crystal & system & functional & remark & result \\
\hline
a 6-atom Ir cluster on bare ZrN(100) & unreacted with the surface & PBEsol & the same calculation in r2SCAN+rVV10 missed its lab check; the flat form isn't level & energy of the heaped or upright form less the flat-lying form -1.49 eV \\
the aqueous cleavage of the Si-N bond of SiF3-N(SiH3)2 (a cluster model of silicon nitride) by water (helped by ethylenediamine) & 3 further explicit waters, etchant at 1 mol/L, associative path & ωB97M-V/C-PCM//B3LYP-D4 & this method missed its lab check; ωB97M-V's Si-N barriers are far below those from measured etch rates & effective activation Gibbs energy at 25 °C (maximum rise above the lowest preceding minimum, reactants included) 48.1 kJ/mol; log₁₀(k$_{TST}$/s⁻¹) per bond (25 °C, [etchant] = 1 M) 4.4 \\
F_O in amorphous Ga-Zn oxide (Ga:Zn = 5:1) & at an O site originally bonded to Ga at 1.79 Å, Ga at 1.88 Å, Ga at 1.91 Å, Fermi level at the conduction band minimum, against ½F2 and ½O2 & HISS & a learned potential made the glass; not checked against measurements; one site in one model & formation energy in charge state +1 1.36 eV; formation energy in charge state -1 -0.55 eV \\
gaseous WSF2⁺ & doublet, cation of: difluorosulfidotungsten & ωB97X-D3(BJ) & - & ZPE correction 0.166 eV \\